According to a search for hops corrected in HSE06 (with a learned potential, which alone relaxed some or all structures), Li2FeO2 (Immm) (ion: Li, by: vacancy, directions: 1) has a HSE06 migration energy for vacancy-mediated Li diffusion along the most favorable pathway of 0.34 eV.
According to HSE06 (on a learned potential's structures, which DFT didn't relax again where its forces were small, with any size correction from that potential's own relaxations, and in HSE06's lattice), monoclinic lithium iron(III) oxide (LiFeO2) (C2/m) (ion: Li, by: vacancy, directions: 1) has a HSE06 migration energy for vacancy-mediated Li diffusion along the most favorable pathway of 0.17 eV.